[r²SCAN+rVV10] orthorhombic Al4As2S3 (space group Cmc21, orthorhombic): theoretical density = 2.92 g/cc, atomization energy per atom = 4.31 eV per atom
[r²SCAN+rVV10] monoclinic Li2Ga3AlAs2Te4 (space group Cm, monoclinic): theoretical density = 4.70 g/cc, formation energy with respect to competing phases = 36 meV atom⁻¹, atomization energy per atom = 3.31 eV per atom
[r²SCAN+rVV10] trigonal cadmium perrhenate (space group P-3m1, trigonal): theoretical density = 6.20 g/cc, formation energy with respect to competing phases = -118 meV atom⁻¹, atomization energy per atom = 5.29 eV per atom; vs experiment: CdRe2O8 (phase not stated): density 5.99 g/cm³
[r²SCAN+U] MnTiSiO5 (space group P-1): theoretical density = 3.81 g/cc, formation energy with respect to competing phases = 25 meV atom⁻¹
[r²SCAN+rVV10] Sn3AsTe2 (space group P-3m1): theoretical density = 6.65 g/cc, formation energy with respect to competing phases = 35 meV atom⁻¹, atomization energy per atom = 3.23 eV per atom, electronic DOS g(EF) = 0.44 per eV per atom
[GGA-PBEsol] Al2B2O (space group R-3m): theoretical density = 3.23 g/cc, formation energy with respect to competing phases = 176 meV atom⁻¹, electronic DOS g(EF) = 0.16 per eV per atom
[r2SCAN meta-GGA] trigonal Sn2GeTe3 (space group P3m1, trigonal): theoretical density = 6.15 g/cc, formation energy with respect to competing phases = 24 meV atom⁻¹, atomization energy per atom = 3.04 eV per atom
[r2SCAN meta-GGA] Sr3Mn2O7 (space group I4/mmm): theoretical density = 5.59 g/cc, formation energy with respect to competing phases = 13 meV atom⁻¹, atomization energy per atom = 5.35 eV per atom